Calculated properties

Task: estimate the PBEsol result for randomly distributed C interstitials in Co1 Si1 [No. 198] (6.2 for every 100 atomic sites of the perfect crystal) (remark: the interstitials may not be on their most stable site; a cell changed shape, which a film might not allow; not fully relaxed).
Answer: root-mean-square displacement of atoms from their ideal lattice positions 0.21 angstrom, largest principal strain against the perfect crystal at equal volume (in any cell, uncertain by up to 2 points) 3.0 %, average interstitial–Si coordination number 2.8 and average interstitial–Co coordination number 3.2

Q: What does B2GP-PLYP-D3(BJ)//ωB97X-D3(BJ) give for the dissociative (e,2e) reaction of gas-phase AcOH leading to atomic H and rearranged OAc⁺ (parent molecule: acetic acid) (remark: this method's mean absolute error is over its lab check's limit)?
A: The thermodynamic energy threshold E_thr at 0 K is 12.14 eV.

Q: What does harmonic transition-state theory on r2SCAN+rVV10//rev-vdW-DF2 give for the reaction Zn(C2H5)* → Zn* + C2H5* on Ni(111) (remark: the same calculation in rev-vdW-DF2 missed its lab check on barriers)?
A: The log10 k_f(200 °C) in s⁻¹ is 5.1, the log10 k_f(300 °C) in s⁻¹ is 6.3, the log10 k_f(400 °C) in s⁻¹ is 7.2 and the log10 of the reverse rate coefficient in s⁻¹ per surface site at 300 °C, for unit coverages of the reacting species is 6.9.

Q: What does r²SCAN give for an O atom (bonded to 1 In, 1 Ga and 2 Zn at 1.83 to 2.24 Å) in amorphous In-Ga-Zn-O (In:Ga:Zn = 5:1:6) (melt-quench model no. 1, without defects) (remark: such values missed their lab check; a learned potential made the glass)?
A: The ¹⁷O quadrupole coupling constant (C_Q) is -2.04 MHz and the asymmetry parameter η of the electric field gradient tensor is 0.55.

Q: What does r²SCAN give for an O atom (bonded to 2 In and 2 Zn; to 2 In, 1 Ga and 1 Zn without the defect; 3.80 Å from the defect) at an O vacancy holding one H (charge +1; as H on metal; the missing O was bonded to 2 In, 1 Ga and 1 Zn; nearest metals In at 2.1 Å, Ga at 2.1 Å, In at 2.2 Å, Zn at 2.4 Å and Zn at 3.4 Å) in amorphous In-Ga-Zn-O (In:Ga:Zn = 4:1:1) (remark: not checked against measurements; a learned potential made the glass; without the cell's charged background, about 0.2 eV higher per unit of positive charge; with the core hole its sign may differ)?
A: The initial-state O 1s core-level binding energy shift relative to the O average in the defect-free film is -0.12 eV and the O 1s binding energy shift without final-state effects, relative to the same atom in the absence of the defect is -0.06 eV.

Task: estimate the r2SCAN+rVV10 result for the reaction [S]* + Ru(tmm)(CO)3 → [S]Ru(tmm)(CO)2* + CO (Ru(tmm)(CO)3 = tricarbonyl(trimethylenemethane)ruthenium) at a full inhibitor layer of benzenethiol (bound by PhSH → C6H5* + S* + ½ H2; 1.9 per nm²) on bare Ru(0001) (1.57 nm² cell) (remark: not checked against measurements; an unconfirmed saddle).
Answer: transition-state level, with the zero of energy at the separated reactants 0.90 eV and energy barrier with respect to the adsorbed state 1.54 eV

Q: What does rev-vdW-DF2 give for the Cl-transfer step from adsorbed BCl2 to the Mo(111) surface, BCl2* → BCl* + Cl* (remark: not checked against measurements)?
A: The ΔE of reaction with adsorbates at infinite separation is -1.36 eV.

Q: What does scalar-relativistic r2SCAN give for an isolated pair of neutral Mg and Mn atoms (lowest electronic state found, spin-unrestricted)?
A: The ⟨S²⟩(R = 0.15 Å) is 0.80, the ⟨S²⟩(R = 0.2 Å) is 0.78, the ⟨S²⟩(R = 0.25 Å) is 0.76, the ⟨S²⟩(R = 0.3 Å) is 0.75, the ⟨S²⟩(R = 0.35 Å) is 0.77 and the ⟨S²⟩(R = 0.4 Å) is 0.77.

Q: What does G0W0 from r2SCAN + r2SCAN relaxation energies give for a Sn-for-C substitution (SnC) in 3C-SiC [No. 216] (remark: not converged with the cell's size; not checked against measurements)?
A: The (0/+) CTL above the VBM is 1.05 eV.

Q: What does PBEsol give for a single CuInP2S6-type layer of CuInP2S6 (biaxial strain ε = -2%, optimized from a polar starting geometry, P↑) (remark: not checked against measurements)?
A: The unit-cell parameter is 5.927 angstrom, the geometric thickness (between the outermost planes of atomic centers) is 3.39 angstrom, the out-of-plane polarization P_2D (positive upward) is 3.620 pC/m, the vacuum-to-vacuum electrostatic potential step (top minus bottom) is 0.409 V and the mean in-plane 2D stress (positive if tensile) is -2.11 N/m.

Task: estimate the ωB97M(2)//PBE0-D3(BJ) result for the gas-phase reaction Si(NMe2)3(OPh) → Si(NMe2)3 + OPh (remark: not checked against measurements).
Answer: bond dissociation enthalpy (BDE) at 298 K 448.1 kJ/mol

Q: What does ωB97M-V//ωB97X-D3(BJ) give for the gas-phase dissociative electron attachment e⁻ + NiCp → Ni + Cp⁻ (remark: not checked against measurements)?
A: The thermodynamic energy threshold E_thr at 0 K is 1.15 eV.

Task: estimate the r2SCAN on HSE06 geometries result for an Al–B defect pair (AlSi–BSi) in α-quartz SiO2 (charge -1, spin 1/2, about C1 symmetry, nucleus: Si with 4 O at 1.59 to 1.63 Å, 3.24 Å from the atom with the most spin) (remark: HSE06, which gave the structure, may spread the hole too far; the isotropic part lacks core polarization).
Answer: ²⁹Si isotropic hyperfine coupling constant 2.89 MHz and A_dip(²⁹Si) (A∥ = A_iso + 2A_dip) -0.42 MHz

Task: estimate the PBE0-D3(BJ)/SMD//B3LYP-D4 with 12 explicit outer waters result for the deprotonation of [CoF(H2O)5]²⁺ in water to give [CoF(OH)(H2O)4]⁺ and H⁺ (remark: the same calculation in ωB97M-V/SMD missed its lab check; the method's mean absolute error on like measurements is 2.2 log units).
Answer: acidity constant pK_a at 25 °C 2.6

Q: What does TASK on r2SCAN geometries give for bulk InAs (F-43m) in which 3.12% of the arsenic sites are occupied by tellurium (impurity density 5.6×10²⁰ cm⁻³) (periodically repeated neutral impurity, at the pure host's r2SCAN+rVV10 lattice constants, SOC not included) (remark: not checked against measurements)?
A: The calculated undoped host band gap is 0.654 eV.

Task: estimate the r²SCAN result for a C dangling bond back-bonded to three Si atoms near the Al2O3/4H-SiC(0001) interface (1.0 Å into the 4H-SiC from interface 2, the C face, (000-1), of 4H-SiC against Al2O3, total charge +1, reaction: among the atoms of C-H + H on an anion, a step that breaks C-H, O-Al and O-H and forms C-H, O-H and Al-O) (remark: one path at one site in one model; a more direct path may be much lower; only H's modes are counted; not checked against measurements).
Answer: change in forward barrier height due to zero-point energy, for hydrogen -0.195 eV, ΔZPE of the forward barrier for D -0.138 eV, zero-point shift of the backward barrier, protium -0.201 eV, zero-point energy correction to the reverse barrier for deuterium -0.142 eV, ZPE correction to ΔE_rxn with ordinary hydrogen (protium) 0.006 eV and ΔZPE of reaction for D 0.004 eV